First-principles data

Compound & System & Functional & Remark & Result \\
\hline
clean Cu(111) & dicobalt hexacarbonyl tert-butylacetylene adsorbed on a full inhibitor layer of aniline (bound by aniline → C6H6N* + ½ H2; 5.4 per nm²), A = 1.48 nm², P = 10 Pa & transition-state theory on r2SCAN+rVV10 & not checked against measurements; with estimated vibrations & log10 of the equilibrium fractional coverage by the intact molecule, ignoring reactions (250 °C) -9.5 \\
bare TiN(100) surface & reaction LaCp3 → C15H14La* + H* (by C-H scission, on the surface's metal atoms; LaCp3 = tris(cyclopentadienyl)lanthanum) at a full inhibitor layer of butanethiol (bound by BuSH → C4H9S* + ½ H2; 5.6 per nm²), less one molecule per cell,, A = 1.78 nm², P = 10 Pa & transition-state theory on optB88-vdW//r2SCAN+rVV10 & not checked against measurements; from a constrained structure, not a true saddle; the inhibitors move aside, over an unknown barrier; the reference layer relaxed to a lower form; with estimated vibrations & log10 of the rate constant of the reaction from the adsorbed state in s⁻¹ (250 °C) -20.6 \\
a-Si₃N₄ slab terminated by NH₂ (4.3 nm⁻²) and NH (4.3 nm⁻²) & reaction C2H2N3* + H2O → triazole + OH* at a full inhibitor layer of 1,2,4-triazole (bound by triazole + NH2* → C2H2N3* + NH3; 3.4 per nm²), lateral cell area: 1.16 nm² & rev-vdW-DF2//r2SCAN+rVV10 & r2SCAN+rVV10 missed its lab check on layers' densities and losses; its edge-sharing tetrahedra may be unusually reactive; one patch of a glass that a learned potential made; the slab has a lower form & reaction energy (from the separated reactants to the adsorbed products) -1.24 eV; reaction energy (from the separated reactants to the separated products) -0.27 eV; desorption energy of the gaseous product 0.97 eV \\
amorphous HfO₂ with 6.7 OH per 100 Å² of surface & reaction C6H15Si* + H2O → C6H16OSi + H* at a full inhibitor layer of butyl(dimethylamino)dimethylsilane (bound by SiMe2(nBu)(NMe2) + H* → SiC6H15* + C2H7N; 2.5 per nm²), lateral cell area: 1.19 nm² & ωB97M-V//r2SCAN+rVV10 & r2SCAN+rVV10 missed its lab check on layers' densities and losses; one patch of a glass that a learned potential made; other bonds change too & reaction energy (from the separated reactants to the separated products) 1.29 eV; desorption energy of the gaseous product 1.45 eV \\
clean W(110) & (cyclopentadienyl)tris(dimethylamido)hafnium adsorbed on a full inhibitor layer of 1-octanethiol (bound by OctSH → C8H17S* + ½ H2; 6.1 per nm²), less one molecule per cell,, lateral cell area: 1.48 nm² & r2SCAN+rVV10 & - & shortest distance from the molecule's N to an inhibitor's H 2.71 Å; height of the precursor's Hf above the undisturbed layer's top heavy atom 3.5 Å; net Bader charge of the adsorbed molecule 0.00 e \\
amorphous SiO2 with 4.1 OH per nm² & reaction O-H* + SiH2I2 → O-SiHI2* + H2 at a full inhibitor layer of (dimethylamino)trimethylsilane (bound by SiMe3(NMe2) + H* → SiC3H9* + C2H7N; 2.8 per nm²), 1.45 nm² cell, gas at 10 Pa & transition-state theory on r2SCAN+rVV10 & not checked against measurements; one patch of a glass that a learned potential made; the slab has a lower form; with estimated vibrations & log10 of the prefactor of the reaction from the adsorbed state in s⁻¹ (400 °C) 12.0; log10 of the rate constant of the reaction from the adsorbed state in s⁻¹ (400 °C) -3.9 \\
hydroxylated hexagonal La₂O₃(0001) (10.0 OH/nm²) & reaction Ru(EtCp)2 → Ru(EtCp)* + EtCp* (Ru(EtCp)2 = bis(ethylcyclopentadienyl)ruthenium), A = 1.20 nm², P = 10 Pa & transition-state theory on r2SCAN+rVV10 & this method missed its lab check on sticking probabilities; crowded by its periodic images; the product can fall back, so it assumes a further step that takes 1 s; the saddle covers only part of the step; the slab has a lower form; the surface has many forms, and lower ones may exist; with estimated vibrations & log10 of the net rate per site in s⁻¹, ignoring competing reactions (150 °C) -29.5; log10 of the net rate per site in s⁻¹, ignoring competing reactions (250 °C) -26.6; log10 of the net rate per site in s⁻¹, ignoring competing reactions (350 °C) -24.7; log10 of the net rate per site in s⁻¹, ignoring competing reactions (450 °C) -23.3 \\
amorphous MoO3 with 4.1 OH per nm² (a model of molybdenum's native oxide), carrying the product of O-H* + MoCl5 → O-MoCl4* + HCl (with that O pulled off the surface) & reaction MoOCl4* + H2 → MoHCl4(OH)*, lateral cell area: 1.46 nm² & optB88-vdW//r2SCAN+rVV10 & not checked against measurements; from a constrained structure, not a true saddle; one patch of a glass that a learned potential made; the precursor's own reaction is doubtful & transition-state energy (relative to the separated reactants) 2.16 eV \\
clean Ru(0001) & reaction [C5H14NSi]* + NiCp2 → C5H5* + [C5H14NSi]Ni(C5H5)* (NiCp2 = bis(cyclopentadienyl)nickel) at a full inhibitor layer of (dimethylamino)trimethylsilane (bound by SiMe3(NMe2) → SiC5H14N* + ½ H2; 1.9 per nm²), lateral cell area: 1.57 nm² & rev-vdW-DF2//r2SCAN+rVV10 & not checked against measurements; from a constrained structure, not a true saddle & transition-state energy (relative to the separated reactants) 3.01 eV; activation barrier (from the adsorbed state) 3.44 eV \\
amorphous TiO2 with 4.1 OH per nm², carrying the product of O-H* + Ru(chd)(CO)3 → O-Ru(CO)3(chd·H)* & reaction Ru(CO)3(chd·H)* + H2 → RuH(CO)3(chd·H)* + H* (with that H on an atom that held the fragment), A = 1.46 nm², P = 10 Pa & transition-state theory on HSE06-D3(BJ)//r2SCAN+rVV10 & not checked against measurements; one patch of a glass that a learned potential made; the saddle may be that of another motion; with estimated vibrations & log10 of the rate constant of the reaction from the adsorbed state in s⁻¹ (250 °C) -1.1 \\